With r2SCAN, we obtain for hexagonal ZrNi<sub>2</sub>Cu<sub>3</sub> (space group #191) a ρλ along the c-axis of 8.103 10⁻¹⁶ Ω m².
With r2SCAN, we obtain for Ta2Si (space group P63/mmc) a ρλ along the c-axis of 10.59 10⁻¹⁶ Ω m².
With PBEsol, we obtain for trigonal Lu<sub>2</sub>ZrN<sub>3</sub> (space group #164) (in the unit cell of Y<sub>2</sub>ZrN<sub>3</sub>) a ρλ along the c-axis of 33.97 10⁻¹⁶ Ω m².
With r2SCAN, we obtain for tetragonal Ti<sub>2</sub>IrSi<sub>3</sub> (space group #123) (in the unit cell of Ru<sub>2</sub>IrSi<sub>3</sub>) a ρλ along the c-axis of 13.73 10⁻¹⁶ Ω m².
Calculations on BaSrCu2Zn2 (space group P-3m1) with PBEsol yield a ρλ along the c-axis of 24.73 10⁻¹⁶ Ω m², a ν (Hill average) of 0.358, a longitudinal sound speed in the polycrystalline material of 3.264 km s⁻¹, a polycrystalline transverse sound velocity of 1.534 km s⁻¹ and a θ<sub>D</sub> from elastic constants of 178.6 K.
Calculations on tetragonal TaTiSi<sub>2</sub>As<sub>2</sub> (space group #99) (in the unit cell of TaVSi<sub>2</sub>As<sub>2</sub>) with PBEsol yield a ρλ along the c-axis of 48.38 10⁻¹⁶ Ω m².
With r2SCAN, we obtain for trigonal CoNiCuAl<sub>3</sub> (space group #156) a ρλ along the c-axis of 14.84 10⁻¹⁶ Ω m².
Calculations on Cd2Cu (space group P4/mmm) with r2SCAN yield a ρλ along the c-axis of 10.82 10⁻¹⁶ Ω m².
Calculations on hexagonal CaVB<sub>4</sub> (space group #191) (in the unit cell of CaNbB<sub>4</sub>) with r²SCAN+rVV10 yield a ρλ along the c-axis of 19.80 10⁻¹⁶ Ω m².
With r2SCAN, we obtain for trigonal Ta<sub>4</sub>CN (space group #164) a ρλ along the c-axis of 9.485 10⁻¹⁶ Ω m².
With PBEsol, we obtain for PdCuGa2 (space group P4/mmm) (on the lattice of PdCuAl2) a ρλ along the c-axis of 11.72 10⁻¹⁶ Ω m².
With r2SCAN, we obtain for tetragonal Ca<sub>4</sub>AuGa (space group #123) a ρλ along the c-axis of 19.25 10⁻¹⁶ Ω m².
Calculations on trigonal Pt<sub>3</sub>In<sub>2</sub>Cu (space group #164) with r2SCAN yield a ρλ along the c-axis of 13.03 10⁻¹⁶ Ω m².
Calculations on Cu2InSb2 (space group P-3m1) (on the lattice of Zn2InSb2) with r2SCAN yield a ρλ along the c-axis of 15.87 10⁻¹⁶ Ω m².
With r2SCAN, we obtain for SrCaPd2Si2 (space group P4mm) a ρλ along the c-axis of 37.69 10⁻¹⁶ Ω m².
Calculations on trigonal MgTiCu<sub>2</sub>Ga<sub>2</sub> (space group #164) (in the unit cell of MgScCu<sub>2</sub>Ga<sub>2</sub>) with r2SCAN yield a ρλ along the c-axis of 14.84 10⁻¹⁶ Ω m².
With r2SCAN, we obtain for tetragonal Sc<sub>3</sub>PdNi<sub>2</sub> (space group #123) a ρλ along the c-axis of 8.609 10⁻¹⁶ Ω m².
With r2SCAN, we obtain for Ca2Pd (space group I4/mcm) a ρλ along the c-axis of 16.24 10⁻¹⁶ Ω m².
With r2SCAN, we obtain for SrPt2Ag3 (space group P6/mmm) a ρλ along the c-axis of 10.09 10⁻¹⁶ Ω m².
With r2SCAN, we obtain for rhombohedral Ca<sub>2</sub>Pd<sub>3</sub>Zn (space group #166) a ρλ along the c-axis of 14.83 10⁻¹⁶ Ω m².
With r2SCAN, we obtain for trigonal Au<sub>2</sub>In<sub>3</sub> (space group #164) (in the unit cell of Ir<sub>2</sub>In<sub>3</sub>) a ρλ along the c-axis of 10.38 10⁻¹⁶ Ω m².
With r2SCAN, we obtain for tetragonal ordered Ba<sub>0.5</sub>Sr<sub>0.5</sub>GaSi (space group #99) a ρλ along the c-axis of 123.4 10⁻¹⁶ Ω m².
With r2SCAN, we obtain for trigonal Pt<sub>3</sub>Ag<sub>2</sub> (space group #164) a ρλ along the c-axis of 14.34 10⁻¹⁶ Ω m².
With r2SCAN, we obtain for tetragonal ScRu<sub>2</sub>P<sub>2</sub> (space group #139) a ρλ along the c-axis of 11.38 10⁻¹⁶ Ω m².